Simulation summary

Crystal  Case  Theory  Result
the first intermediate in the aqueous cleavage of the Si-N bond of Si(NH2)2(OH)-NHSiH3 (a cluster model of silicon nitride) by HF2⁻  6 further explicit waters, etchant at 1 mol/L, associative path; at this point: adduct  B3LYP-D4/C-PCM  Si–N distance to the leaving group 1.736 Å; new-bond length d(Si–F) 1.727 Å; ∠(new ligand–central atom–leaving group) 91 degrees
the second intermediate in the aqueous cleavage of the Si-N bond of SiCl(OH)2-NHSiH3 (a cluster model of nitride with leftover Cl) by OH⁻ with N(CH3)4⁺  3 further explicit waters, etchant at 1 mol/L, its parts already together, associative path; at this point: adduct  B3LYP-D4/C-PCM  Si–N distance to the leaving group 1.989 Å
first transition state in the aqueous cleavage of the Si-N bond of Si(OH)3-NHSiH3 (a cluster model of silicon nitride) by acid hydrolysis with H3O⁺  6 further explicit waters, etchant at 1 mol/L, associative path; at this point: Si-O forms  B3LYP-D4/C-PCM  Si–N distance to the leaving group 1.891 Å; imag. freq. (abs. value) 124 1/cm; d(Si–O) of the forming bond 2.247 Å; entering group–reaction centre–leaving group angle 175 degrees
second saddle point along the path for aqueous-phase Si–N cleavage by H2F3⁻ in a Si(NH2)(OH)2–NHSiH3 cluster representing silicon nitride  3 further explicit waters, etchant at 1 mol/L, associative path; at this point: H transfer  B3LYP-D4/C-PCM  Si–N distance to the leaving group 1.817 Å; imag. freq. (abs. value) 973 1/cm
INT3 species formed when water, helped by H3PO4, cleaves the Si-N bond of the silicon nitride cluster model Si(NHSiH3)(NH2)2-NH2 in aqueous solution  3 further explicit waters, etchant at 1 mol/L, associative path; at this point: adduct  B3LYP-D4/C-PCM  Si–N distance to the leaving group 1.960 Å; new-bond length d(Si–O) 1.672 Å; ∠(new ligand–central atom–leaving group) 92 degrees
fifth transition state in the aqueous cleavage of the Si-N bond of Si(CH3)(NH2)2-NHSiH3 (a cluster model of SiCN) by water (helped by NH3)  3 further explicit waters, etchant at 1 mol/L, associative path; at this point: Si-N breaks  B3LYP-D4/C-PCM  Si–N distance to the leaving group 2.395 Å; imag. freq. (abs. value) 92 1/cm
intermediate in the aqueous cleavage of the Si-N bond of Si(CH3)3-NHSiH3 (a cluster model of SiCN) by F⁻ with NH4⁺  3 further explicit waters, etchant at 1 mol/L, its parts already together, associative path; at this point: adduct  B3LYP-D4/C-PCM  Si–N distance to the leaving group 2.117 Å; new-bond length d(Si–F) 1.882 Å; ∠(new ligand–central atom–leaving group) 179 degrees
first intermediate in silicon nitride etching by aqueous HF, modeled as Si-N cleavage in the SiF3-N(SiH3)2 cluster  2 further explicit waters, etchant at 1 mol/L, associative path; at this point: adduct  B3LYP-D4/C-PCM  Si–N distance to the leaving group 1.729 Å
the reactant complex of the gas-phase ligand exchange W((CH3)3CN)2(N(CH3)2)2 + SiH2Cl2 → W((CH3)3CN)2(N(CH3)2)Cl + SiH2ClN(CH3)2  singlet  ωB97X-D3(BJ)  Si-N internuclear distance for the bond formed in going from reactants to products 2.02 Å; Mayer bond order (MBO) of the Si–N bond created during the reaction 0.60
the second transition state in the aqueous cleavage of the Si-N bond of SiF2-NH in the ring SiF2NH(SiH2NH)3 (a cluster model of silicon nitride) by H3PO4  3 further explicit waters, etchant at 1 mol/L, associative path; at this point: Si-N breaks  B3LYP-D4/C-PCM  Si–N distance to the leaving group 2.635 Å; imag. freq. (abs. value) 102 1/cm
the sixth transition state in the aqueous cleavage of the Si-N bond of Si(NH2)3-N(SiH3)2 (a cluster model of silicon nitride) by water (helped by H3PO4)  3 further explicit waters, etchant at 1 mol/L, associative path; at this point: H transfer  B3LYP-D4/C-PCM  Si–N distance to the leaving group 1.915 Å; imag. freq. (abs. value) 1046 1/cm
intermediate in the aqueous cleavage of the Si-N bond of Si(NHSiH3)2(NH2)-NH2 (a cluster model of silicon nitride) by HF with H3PO4  3 further explicit waters, etchant at 1 mol/L, its parts already together, associative path; at this point: adduct  B3LYP-D4/C-PCM  Si–N distance to the leaving group 1.866 Å; new-bond length d(Si–F) 1.714 Å; ∠(new ligand–central atom–leaving group) 87 degrees
seventh transition state in the aqueous cleavage of the Si-N bond of Si(NH2)2(OH)-NHSiH3 (a cluster model of silicon nitride) by HF  2 further explicit waters, etchant at 1 mol/L, associative path; at this point: Si-N breaks  B3LYP-D4/C-PCM  Si–N distance to the leaving group 2.530 Å; imag. freq. (abs. value) 86 1/cm
first TS of aqueous HF2⁻/NH4⁺-mediated Si-N bond cleavage in the silicon nitride model cluster Si(NHSiH3)2(NH2)-NHSiH3  3 further explicit waters, etchant at 1 mol/L, its parts already together, associative path; at this point: Si-F forms  B3LYP-D4/C-PCM  Si–N distance to the leaving group 1.750 Å; imag. freq. (abs. value) 114 1/cm; d(Si–F) of the forming bond 2.272 Å; entering group–reaction centre–leaving group angle 174 degrees
fifth transition state in the aqueous cleavage of the Si-N bond of Si(NH2)2(OH)-NH2 (a cluster model of silicon nitride) by HF with HCl  3 further explicit waters, etchant at 1 mol/L, its parts already together, associative path; at this point: Si-N breaks  B3LYP-D4/C-PCM  Si–N distance to the leaving group 2.832 Å; imag. freq. (abs. value) 113 1/cm
the first transition state in the aqueous cleavage of the Si-N bond of Si(NH2)3-NH2 (a cluster model of silicon nitride) by HF  no further explicit waters, etchant at 1 mol/L, associative path; at this point: Si-F forms and H transfer  B3LYP-D4/C-PCM  Si–N distance to the leaving group 1.866 Å; imag. freq. (abs. value) 196 1/cm; d(Si–F) of the forming bond 2.403 Å; entering group–reaction centre–leaving group angle 71 degrees